{"formula": "SrMnZrN3", "sg": "P21/m", "case": "(010) surface, 9.9 Å film", "xc": "r2SCAN meta-GGA", "remark": "doubtful", "CBM depth below vacuum [eV]": 2.82}
{"formula": "CdO", "case": "film, in (110) orientation,, about 11 Å thick, with Zn for the outermost Cd", "xc": "HSE03", "CBM depth below vacuum [eV]": 4.90}
{"formula": "AuTlS2", "sg": "P4/mbm", "case": "(100) face, 11.1 Å film", "xc": "r2SCAN meta-GGA", "CBM depth below vacuum [eV]": 5.04}
{"formula": "ordered AlP0.5Sb0.5", "sg": "Pmc2_1", "case": "(110) face, 10.6 Å film", "xc": "SCAN+rVV10", "CBM depth below vacuum [eV]": 3.87}
{"formula": "ordered Sr0.5Ca0.5O2", "sg": "C2/m", "case": "(010) face, 9.5 Å film", "xc": "GGA-PBEsol", "CBM depth below vacuum [eV]": 1.61}
{"formula": "MgHg2Zn2Se5", "sg": "I-4m2", "case": "(100) face, 8.3 Å film", "xc": "r2SCAN+D4", "CBM depth below vacuum [eV]": 4.25}
{"formula": "SrH4N2", "sg": "I4_1/amd", "case": "(001) face, 10.9 Å film", "xc": "HSE06 hybrid DFT", "CBM depth below vacuum [eV]": 1.36}
{"formula": "LaAt3", "sg": "Cmcm", "case": "free-standing 2D crystal, 2 layers", "xc": "r2SCAN+D4", "CBM depth below vacuum [eV]": 3.65}
{"formula": "ZnGeN2", "sg": "R3m", "case": "(11-20) face, 9.6 Å film", "xc": "DFT-LDA", "CBM depth below vacuum [eV]": 5.28}
{"formula": "GaTaO4", "sg": "C2/m", "case": "(001) face, 19.1 Å film", "xc": "r2SCAN meta-GGA", "CBM depth below vacuum [eV]": 3.06}
{"formula": "BaIrO5", "sg": "P-1", "case": "(001) face, 13.2 Å film", "xc": "HSE12s", "remark": "doubtful", "CBM depth below vacuum [eV]": 5.24}
{"formula": "Na2SrO2", "sg": "P-3m1", "case": "(11-20) face, 9.4 Å film", "xc": "HISS+SOC", "CBM depth below vacuum [eV]": 1.19}
{"formula": "Ba2NH", "sg": "P-3m1", "case": "(11-20) surface, 3.9 Å film", "xc": "r2SCAN meta-GGA", "CBM depth below vacuum [eV]": 0.85}
{"formula": "HfSn2S2Se4", "case": "free-standing 2D crystal", "xc": "r2SCAN meta-GGA", "CBM depth below vacuum [eV]": 5.54}
{"formula": "BiAs3", "sg": "R-3m", "case": "(0001) surface, 3.7 Å film", "xc": "DFT-LDA", "CBM depth below vacuum [eV]": 4.60}
{"formula": "MgZn3SSe3", "sg": "P3m1", "case": "(11-20) face, 9.9 Å film", "xc": "HSEsol", "CBM depth below vacuum [eV]": 3.41}
{"formula": "Na2CdSTe", "sg": "P3m1", "case": "(11-20) face, 4.6 Å film", "xc": "MS-PBEl", "CBM depth below vacuum [eV]": 2.03}
{"formula": "SrSbS2I", "sg": "P2_1/m", "case": "(010) face, 7.9 Å film", "xc": "HSE06 hybrid DFT", "CBM depth below vacuum [eV]": 2.81}
{"formula": "BaCaGe", "sg": "Pnma", "case": "(100) face, 12.7 Å film", "xc": "WC", "CBM depth below vacuum [eV]": 2.83}
{"formula": "BaSrCdPBi", "sg": "Cmc2_1", "case": "(100) face, 4.6 Å film", "xc": "r2SCAN meta-GGA", "CBM depth below vacuum [eV]": 2.76}
{"formula": "ordered W0.4Mo0.6S2", "sg": "Cm", "case": "free-standing 2D crystal, 1 layer", "xc": "HSE06+D3(BJ)", "CBM depth below vacuum [eV]": 4.05}
{"formula": "BaPbCl4", "sg": "P4/mmm", "case": "(101) face, 16.3 Å film", "xc": "r2SCAN meta-GGA", "CBM depth below vacuum [eV]": 3.57}
{"formula": "Tl2ReBr6", "sg": "C2/m", "case": "sheet, 2 layers", "xc": "r2SCAN+rVV10", "remark": "not the ground state", "CBM depth below vacuum [eV]": 4.71}
{"formula": "Cu2GeS2Se", "sg": "Imm2", "case": "(010) face, 5.6 Å film", "xc": "GAM", "CBM depth below vacuum [eV]": 4.46}